DFT results

## OH-terminated amorphous SiO2 (4.1 groups/nm²) bearing O-Ru(PhEt)(Et-chd·H)* formed from Ru(PhEt)(Et-chd) and O-H*, reaction Ru(PhEt)(Et-chd·H)* + H2 → RuH(PhEt)* + Et-chd·H2, 1.45 nm² cell, gas at 10 Pa
transition-state theory on ωB97M-V//r²SCAN+rVV10 results
remark: not checked against measurements; a higher saddle may lie on the way; a lower path may exist; one patch of a glass that a learned potential made; the precursor's own reaction is doubtful; the slab has a lower form
log10(r_net / s⁻¹) per site at 150 °C, competing reactions neglected: -4.2
log10(r_net / s⁻¹) per site at 250 °C, competing reactions neglected: -2.8
log10(r_net / s⁻¹) per site at 350 °C, competing reactions neglected: -1.8
log10(r_net / s⁻¹) per site at 450 °C, competing reactions neglected: -1.0

## amorphous InGaZnO4 with a low mass density of 5.53 g cm⁻³, O atom (neighbours Ga at 1.85 Å (which has 4 O), Zn at 2.03 Å (3 O), In at 2.07 Å (5 O); 3.57 Å from the defect) at an O vacancy holding one H (charge +1; as H on metal; the missing O was bonded to 3 In and 1 Zn; nearest metals In at 1.8 Å, In at 2.5 Å, In at 2.8 Å, In at 2.9 Å and Zn at 3.0 Å)
HSE06 on r²SCAN geometries results
remark: such values missed their lab check; a learned potential made the glass
¹⁷O C_Q: 5.92 MHz
quadrupolar asymmetry parameter η_Q: 0.35